Simulation summary

formula & space group & system & theory & remark & principal component of A(¹⁴N) with the smallest absolute value [MHz] & intermediate-magnitude principal value of the ¹⁴N hyperfine tensor [MHz] & ¹⁴N hyperfine A-tensor eigenvalue with the largest absolute value [MHz] & part of the ¹⁴N hyperfine constant a$_{iso}$ due to core-electron spin polarization [MHz] \\
\hline
alpha-GaN & - & calcium–calcium complex (Ca$_{\mathrm{Ga}}$–Ca$_{\mathrm{Ga}}$), charge -1, spin 1/2, about Cs symmetry, nucleus: N with 2 Ga at 1.91 Å and 2 Ca at 2.24 to 2.29 Å, with the most spin & HSE06 & - & -15.0 & -15.1 & 97.2 & -37.7 \\
m-HfO$_2$ & - & nitrogen–titanium complex (N$_{\mathrm{O}}$–Ti$_{\mathrm{Hf}}$), charge +2, spin 1/2, on the O site with 3 Hf at a mean 2.08 Å, about C1 symmetry, nucleus: N with 1 O at 1.37 Å, 1 Ti at 2.01 Å and 1 Hf at 2.34 Å, part of the defect and with the most spin & HSE06 & - & -3.68 & -8.97 & 115 & -42.0 \\
h-BN & P63/mmc & C on B's site next to a vacancy of N, at the measured lattice, charge +1, spin 1/2, about C2v symmetry, nucleus: N with 1 C at 1.32 Å and 2 B at 1.48 to 1.50 Å, 1.32 Å from the atom with the most spin, mean of 2 alike & HSE06 & - & 6.73 & 10.1 & 17.8 & -0.62 \\
bixbyite Y$_2$O$_3$ & - & calcium–nitrogen complex (Ca$_{\mathrm{Y}}$–N$_{\mathrm{O}}$), charge +1, spin 1/2, on the Y site with 6 O at a mean 2.28 Å, about C1 symmetry, nucleus: N with 1 O at 1.39 Å, 1 Ca at 2.36 Å and 2 Y at 2.45 to 2.61 Å, part of the defect and with the most spin & HSE06 & - & -10.1 & -13.2 & 93.4 & -34.9 \\
monoclinic ZrO$_2$ & P2$_1$/c & nitrogen–nitrogen complex (N$_{\mathrm{O}}$–N$_{\mathrm{O}}$), charge +2, spin 1, on the O site with 3 Zr at a mean 2.09 Å and the O site with 3 Zr at a mean 2.09 Å, about C1 symmetry, nucleus: N with 1 N at 1.26 Å and 2 Zr at 2.23 to 2.28 Å, part of the defect and with the most spin & HSE06 & the ground state is unsure & -9.68 & 14.1 & 33.8 & -21.6 \\
sinoite (Si$_2$N$_2$O) & - & cobalt substituting for silicon, charge -1, spin 2, about C1 symmetry, nucleus: N with 2 Si at 1.68 Å and 1 Co at 1.88 Å, 1.88 Å from the atom with the most spin & HSE06 & - & 4.59 & 8.44 & 9.54 & -2.35 \\